Computed values

* t-phase HfO2 (space group P42/nmc), clamped to the polar phase's (001) plane at -2% biaxial strain, in its own lowest orientation: r2SCAN+rVV10 mean Hf charge state from Bader partitioning, positive for electron loss 2.74 e, mean O charge state from Bader partitioning, positive for electron loss -1.37 e